First-principles data

ScPtNiSn [F-43m], (110) surface, 4.5 Å film by DFT (r2SCAN) => surface energy 1.16 J/m²
La₂PtPd₃Al₄ [P4̄m2] by r²SCAN-L => density of states within about 0.4 eV of the Fermi level 0.725 states/eV per atom
Ba₃CaW₂O₆F₈ [P1] by DFT-LDA => calculated band gap 3.70 eV
GeTe, sheet by HISS+SOC (remark: doubtful) => electron affinity 3.35 eV
BaMgAg [I4/mmm], neutral V_Ag, 30-atom cell, from the pure elements by hybrid DFT (HSE06) (remark: doubtful: it includes the strain energy of another functional's geometry) => formation energy 0.84 eV
FePdNi₆ [P6̄m2], Co_Ni (site 1 of 2), 1 in 18 by HISS => density of states within about 0.4 eV of the Fermi level 0.208 states/eV per atom, spin polarisation near the Fermi level -15.79 %, net spin moment of the cell 28.34 μB, largest spin moment on one atom 3.392 μB
(010) SrAgBiSe₃ surface [P2₁/m], 6.3 Å film by r²SCAN+D3(BJ) => surface energy 0.77 J/m²
Mn₆Co₅Pt [Immm], neutral V_Co (site 2 of 3), 24-atom cell, from the pure elements by DFT (PBEsol) => formation energy 1.86 eV
In2SiS3 [P-1], sheet, 1 layer by HISS => electron affinity 2.54 eV
Li4SrBi2 [R-3m] by r²SCAN+rVV10 => hole mass (harmonic mean over directions) 0.221 m_e
IrNi6Ag [P4/mmm] by DFT (r2SCAN) (remark: doubtful) => volume 11.9 Å³ per atom
(110) Fe₂Co surface [I4/mmm], 7.9 Å film by DFT (r2SCAN) => density of states within about 0.2 eV of the Fermi level 0.571 states/eV per atom, spin polarisation near the Fermi level -54.55 %, largest spin moment on one atom 3.095 μB
Ba₃CaTe₄ [P2/c], neutral V_Ba (site 2 of 3), 32-atom cell, from the pure elements by hybrid DFT (HSE06) (remark: doubtful: it includes the strain energy of another functional's geometry) => formation energy 6.85 eV
SrCa₂TeO₆ [R3̄], neutral V_Sr, 40-atom cell by hybrid DFT (HSE06) => calculated widest gap near the Fermi level 4.189 eV, calculated gap between filled and empty levels 0.745 eV, net spin moment of the cell 2 μB, largest spin moment on one atom 0.328 μB
HfZrSSe₃ [P3̄m1] by r²SCAN+D3(BJ) => lattice constant a 3.738 Å, lattice constant c 24.44 Å
PdAg2GaF6 [P-1], (110) surface, 12.9 Å film by DFT-LDA (remark: doubtful: the cells may differ in a second way, such as a distortion that only some of them made, so their differences needn't come from the stated change) => density of states within about 0.2 eV of the Fermi level 0.389 states/eV per atom
Mg₃Mn₂SnBr₁₈ [P1̄] by DFT (r2SCAN) => mean distance from Mn to its 6 nearest neighbours 2.477 Å
PdSe₆Br₂ [P1̄] by HSE06+D3(BJ) => calculated widest gap near the Fermi level 1.644 eV, calculated gap between filled and empty levels 1.644 eV
Hf2TeSH2Br2 [Pm] by DFT-LDA (remark: doubtful: it includes the strain energy of another functional's geometry) => energy of mixing from HfSHBr and HfTeHBr in the R3m structure 3.640 meV/atom
Cd2HgZn2S5 [Cm], neutral Zn vacancy (site 1 of 2), 30-atom cell by DFT (r2SCAN) (remark: doubtful: the moment doesn't fit the electron count, so bands are partly filled on this k-mesh) => net spin moment of the cell 0.811 μB, largest spin moment on one atom 0.111 μB
(100) Y₂Ni₂Ga surface [Immm], 6.2 Å film by hybrid DFT (HSE06) => calculated band gap 0.00 eV
TaCu₂ [P6/mmm], Hf_Ta, 1 in 12 by hybrid DFT (HSE06) => density of states within about 0.4 eV of the Fermi level 0.220 states/eV per atom
Zn₄SSe₃ [P4̄3m], neutral V_Zn, 32-atom cell by DFT (r2SCAN) (remark: doubtful: the moment doesn't fit the electron count, so bands are partly filled on this k-mesh) => net spin moment of the cell 0.889 μB, largest spin moment on one atom 0.133 μB
(112̄0) Hg₂Zn₂SeTe₃ surface [P3m1], 10.9 Å film by hybrid DFT (HSE06) (remark: doubtful: it includes the strain energy of another functional's geometry) => surface energy 0.14 J/m²
Ir₂Rh₃Ni₂ [P1̄] by DFT (r2SCAN) => density of states within about 0.4 eV of the Fermi level 1.343 states/eV per atom
Mg3Ir2Cu [Cmmm], (100) surface, 6.4 Å film by DFT (PBEsol) => work function 4.20 eV
TaRhCu2 [I-4m2], neutral Rh-on-Ta antisite, 36-atom cell by DFT (r2SCAN) => mean outward shift of the defect site's first shell of neighbours -0.012 Å, largest shift of a host atom 0.067 Å
Ti₉ZnIn₂ [P4/mmm], neutral Oᵢ, 24-atom cell, from the pure elements by hybrid DFT (HSE06) (remark: doubtful: it includes the strain energy of another functional's geometry) => formation energy -5.86 eV
AgCd₂AlS₄ [I4̄2m] by DFT (PBEsol) => formation energy -0.71 eV per atom
V₃Pd₄ [Cmmm], Ag_Pd (15-fold site), 1 in 16 by DFT (r2SCAN) => density of states within about 0.4 eV of the Fermi level 0.845 states/eV per atom
InCl₃, Ti_In in a sheet, 1 in 8 by DFT (r2SCAN) => calculated widest gap near the Fermi level 2.654 eV, calculated gap between filled and empty levels 0.802 eV
ScIrO₄ [P2₁/c] by SevenNet-0 (machine-learned potential) => volume 11.5 Å³ per atom